Calculated properties

Q: What does transition-state theory on PBEsol give for a single Mo adatom on Ru(0001) with Mn in a quarter of its top layer (remark: not checked against measurements; the added element's arrangement is assumed)?
A: The adatom hop rate per path along the easy diffusion direction at 25 °C is 0.11 s⁻¹, the adatom hop rate per path along the easy diffusion direction at 100 °C is 56 s⁻¹, the adatom hop rate per path along the easy diffusion direction at 250 °C is 71000 s⁻¹ and the adatom hop rate per path along the easy diffusion direction at 400 °C is 3.7e+06 s⁻¹.

Task: estimate the transition-state theory on RPBE with PBEsol's prefactor result for a single Mo atom adsorbed on Cu(100) with 1/4 of the top-layer Cu atoms replaced by Mo (remark: not checked against measurements; the program warned about an electronic state; the added element's arrangement is assumed).
Answer: adatom hop rate per path along the easy diffusion direction at 25 °C 1.8e-06 s⁻¹, adatom hop rate per path along the easy diffusion direction at 100 °C 0.0094 s⁻¹, adatom hop rate per path along the easy diffusion direction at 250 °C 170 s⁻¹ and adatom hop rate per path along the easy diffusion direction at 400 °C 38000 s⁻¹